Computed values

tetragonal Mg₃Rh₂Pt (space group P4/mmm, no. 123) by DFT (r2SCAN) → bare intraband plasma frequency ħω_p 6.02 eV, unscreened plasma energy (minimum over polarisation directions) 5.50 eV, ħω of the lowest plasmon 15.31 eV, LSPR quality factor −ε′/ε″ (λ = 633 nm) 0.65, solar absorptivity of the opaque material 30 %, light transmittance τ_v of a 10 nm layer 31 %
InGe2SbTe5 (space group P3m1) by r²SCAN+rVV10 → bare intraband plasma frequency ħω_p 1.62 eV, unscreened plasma energy (minimum over polarisation directions) 1.52 eV, ħω of the lowest plasmon 15.94 eV, solar absorptivity of the opaque material 43 %, light transmittance τ_v of a 10 nm layer 12 %, width of the hyperbolic frequency range 0.00 eV
FeNi2 (space group Cmcm) by DFT (r2SCAN) → bare intraband plasma frequency ħω_p 6.54 eV, unscreened plasma energy (minimum over polarisation directions) 6.28 eV, ħω of the lowest plasmon 11.66 eV, LSPR quality factor −ε′/ε″ (λ = 633 nm) 0.13, solar absorptivity of the opaque material 33 %, light transmittance τ_v of a 10 nm layer 15 %
LaCo6Si6 (space group P6/mmm) by DFT (r2SCAN) → bare intraband plasma frequency ħω_p 3.51 eV, unscreened plasma energy (minimum over polarisation directions) 1.85 eV, ħω of the lowest plasmon 16.78 eV, solar absorptivity of the opaque material 47 %, light transmittance τ_v of a 10 nm layer 32 %, width of the hyperbolic frequency range 0.38 eV
orthorhombic Mg₈Zn₃Ga₂ (space group Cmmm, no. 65) by DFT (r2SCAN) → bare intraband plasma frequency ħω_p 5.17 eV, unscreened plasma energy (minimum over polarisation directions) 4.96 eV, ħω of the lowest plasmon 11.75 eV, LSPR quality factor −ε′/ε″ (λ = 633 nm) 0.26, solar absorptivity of the opaque material 30 %, light transmittance τ_v of a 10 nm layer 15 %
orthorhombic Sr₃Pt₂P₃ (space group Cmcm, no. 63) by DFT (r2SCAN) → bare intraband plasma frequency ħω_p 2.50 eV, unscreened plasma energy (minimum over polarisation directions) 1.18 eV, ħω of the lowest plasmon 14.53 eV, solar absorptivity of the opaque material 61 %, light transmittance τ_v of a 10 nm layer 41 %, width of the hyperbolic frequency range 0.54 eV
tetragonal YAu₂Ge₂ (space group I4/mmm, no. 139) by DFT (r2SCAN) → bare intraband plasma frequency ħω_p 5.05 eV, unscreened plasma energy (minimum over polarisation directions) 4.93 eV, ħω of the lowest plasmon 14.81 eV, solar absorptivity of the opaque material 43 %, light transmittance τ_v of a 10 nm layer 24 %, width of the hyperbolic frequency range 0.00 eV
rhombohedral CaNbN₂ (space group R-3m, no. 166) by DFT (r2SCAN) → bare intraband plasma frequency ħω_p 4.93 eV, unscreened plasma energy (minimum over polarisation directions) 3.65 eV, ħω of the lowest plasmon 13.91 eV, threshold photon energy ħω_ib for interband absorption 0.52 eV, solar absorptivity of the opaque material 56 %, light transmittance τ_v of a 10 nm layer 58 %
tetragonal Sr₂Pt₄AuSi₃ (space group P-4m2, no. 115) by DFT (r2SCAN) → bare intraband plasma frequency ħω_p 4.50 eV, unscreened plasma energy (minimum over polarisation directions) 2.88 eV, ħω of the lowest plasmon 14.04 eV, LSPR quality factor −ε′/ε″ (λ = 633 nm) 0.52, solar absorptivity of the opaque material 38 %, light transmittance τ_v of a 10 nm layer 36 %
tetragonal MoRh₃Ga₂ (space group P4/mmm, no. 123) by DFT (r2SCAN) → bare intraband plasma frequency ħω_p 4.70 eV, unscreened plasma energy (minimum over polarisation directions) 4.43 eV, ħω of the lowest plasmon 14.01 eV, LSPR quality factor −ε′/ε″ (λ = 633 nm) 0.05, solar absorptivity of the opaque material 40 %, light transmittance τ_v of a 10 nm layer 18 %
hexagonal Mg₁₄NiBi (space group P-6m2, no. 187) by DFT (r2SCAN) → bare intraband plasma frequency ħω_p 4.32 eV, unscreened plasma energy (minimum over polarisation directions) 4.23 eV, ħω of the lowest plasmon 11.53 eV, LSPR quality factor −ε′/ε″ (λ = 633 nm) 1.1, solar absorptivity of the opaque material 20 %, light transmittance τ_v of a 10 nm layer 16 %
monoclinic Pd₂IrTe₄ (space group C2/m, no. 12) by DFT (r2SCAN) → bare intraband plasma frequency ħω_p 3.75 eV, unscreened plasma energy (minimum over polarisation directions) 3.27 eV, ħω of the lowest plasmon 18.59 eV, LSPR quality factor −ε′/ε″ (λ = 633 nm) 0.28, solar absorptivity of the opaque material 39 %, light transmittance τ_v of a 10 nm layer 29 %
SrMg4Cu2 (space group P42/mnm) by DFT (r2SCAN) → bare intraband plasma frequency ħω_p 5.00 eV, unscreened plasma energy (minimum over polarisation directions) 4.62 eV, ħω of the lowest plasmon 10.25 eV, LSPR quality factor −ε′/ε″ (λ = 633 nm) 1.2, solar absorptivity of the opaque material 22 %, light transmittance τ_v of a 10 nm layer 29 %
Y2PtAl6 (space group P-3m1) by DFT (r2SCAN) → bare intraband plasma frequency ħω_p 4.05 eV, unscreened plasma energy (minimum over polarisation directions) 3.95 eV, ħω of the lowest plasmon 15.58 eV, LSPR quality factor −ε′/ε″ (λ = 633 nm) 0.06, solar absorptivity of the opaque material 39 %, light transmittance τ_v of a 10 nm layer 20 %
rhombohedral Y₄Pd₃ (space group R-3m, no. 166) by DFT (r2SCAN) → bare intraband plasma frequency ħω_p 4.02 eV, unscreened plasma energy (minimum over polarisation directions) 3.90 eV, ħω of the lowest plasmon 11.28 eV, LSPR quality factor −ε′/ε″ (λ = 633 nm) 0.42, solar absorptivity of the opaque material 41 %, light transmittance τ_v of a 10 nm layer 45 %
orthorhombic SrAgZn₃ (space group Cmcm, no. 63) by DFT (r2SCAN) → bare intraband plasma frequency ħω_p 4.56 eV, unscreened plasma energy (minimum over polarisation directions) 3.70 eV, ħω of the lowest plasmon 10.22 eV, LSPR quality factor −ε′/ε″ (λ = 633 nm) 1.4, solar absorptivity of the opaque material 24 %, light transmittance τ_v of a 10 nm layer 32 %